| crystal | system | method | remark | ¹⁷O NMR quadrupolar coupling parameter C_Q [MHz] | EFG asymmetry parameter η |
|---|---|---|---|---|---|
| amorphous In-Ga-Zn oxide (In:Ga:Zn = 1:2:1) | O atom (bonded to 1 In, 1 Ga and 1 Zn; 3.98 Å from the defect) at an O vacancy (charge +2; the missing O was bonded to 3 Ga; nearest metals Ga at 2.5 Å, Ga at 2.6 Å, Ga at 2.8 Å, Zn at 3.5 Å and Ga at 3.6 Å) | r2SCAN meta-GGA | such values missed their lab check; a learned potential made the glass; includes a lasting rearrangement of the glass | 5.25 | 0.62 |